Computed values

Crystal, Symmetry, Case, Functional, Remark, Result
monoclinic HfO2, P2_1/c, "H–F complex (H(i)–F(O)), charge -2, at a 4-fold site of O, C1 symmetry, local vibrational mode: the highest of 3", PBEsol at r2SCAN's lattice, -, harmonic wavenumber 1690 cm-1
"Ca-substituted polar orthorhombic Hf0.5Zr0.5O2 with Ca on 3.12% of cation sites, having compensating vacancies on 1.56% and uncompensated vacancies on 3.12% of its O sites", -, "no applied stress, one SQS realization with cell contents Zr16Hf15CaO61", DFT-LDA, not checked against measurements, Hill bulk modulus 225 GPa; Hill shear modulus 104 GPa
one N atom replacing one O atom in amorphous In-Ga oxide (In:Ga atomic ratio 3:1), -, "on a threefold O site with Ga (1.81, 1.99 Å) and In (2.10 Å) neighbors in the defect-free host, Fermi energy at the conduction band edge, with respect to ½N2 and ½O2", DFT (r2SCAN), "a learned potential made the glass; not checked against measurements, and a related check on crystals missed; a single hole may be bound too weakly; one site in one model", formation energy (charge 0) 4.58 eV
gas-phase reaction CuCp(NMe3) → CuCp + NMe3, -, -, a collision-limit estimate on ωB97M(2)//PBE0-D3(BJ), not checked against measurements, log10 of an upper bound on the high-pressure rate constant in s⁻¹ (200 °C) -2.0; log10 of an upper bound on the high-pressure rate constant in s⁻¹ (300 °C) 1.4; log10 of an upper bound on the high-pressure rate constant in s⁻¹ (400 °C) 3.8